Simulation summary

ordered ScSe₀.₈S₀.₂(100) (I4/m, tetragonal), thickness t = 8.5 Å by PET-MAD-S 1.6 (machine-learned potential) => surface energy per unit area 0.8 J m-2
MoSi2-type Ti₂Pd, substitutional lanthanum impurity at the titanium site, 1 in every 18 substituted by GGA-PBEsol => substitution energy E_sub 1.7 eV
In5Al2N3As4 (R3m), P substituting for As (site 4 of 4), 8.33% P by r²SCAN => density of states within about 0.4 eV of the Fermi energy 0.070 states/eV per atom
VRh₆Ga (P4/mmm, tetragonal), substitutional silver impurity at the rhodium site (next to 8 Rh and 4 V), 1 in every 24 substituted by r²SCAN => substitution energy E_sub 1.3 eV
LaAlGe (P63/mmc), Zr substituting for La (site 1 of 2), 1 in 12 by GGA-PBEsol => substitution energy E_sub 1.4 eV
ordered Ta₀.₂₅Nb₀.₇₅S₂ (R3m, rhombohedral) by rev-vdW-DF2 => cell volume per atom 19 Å^3/atom
Ga4AlPSb4 (R3m), (11-20) surface, 4.2 Å film by LDA => ionization potential (IP) 5.2 eV
Ca₃Ni₂Sn₄(010) (C2/m, monoclinic), thickness t = 6.8 Å by BEEF-vdW => density of states within about 0.2 eV of the Fermi energy 0.642 states/eV per atom